First-principles data

bond scission step c-[C(CC)CCCHCHCH]* → c-[CCCCHCHCH]* + C2* on Ru(10-15) / r2SCAN+rVV10//rev-vdW-DF2 (remark: the same calculation in rev-vdW-DF2 missed its lab check) / forward barrier Ea,fwd, referenced to the adsorbed reactant: 1.47 eV
reaction MoH2Cp2* → MoH2(cyclo[CCHCHCHCH])(Cp)* + H* on Mo(110) precovered with 4.6 H per nm², 1.75 nm² of surface per periodic cell / optB88-vdW//rev-vdW-DF2 (remark: the same calculation in rev-vdW-DF2 missed its lab check on clean surfaces' barriers) / forward barrier Ea,fwd, referenced to the adsorbed reactant: 1.02 eV / transition-state energy relative to the gas-phase reactant: -3.28 eV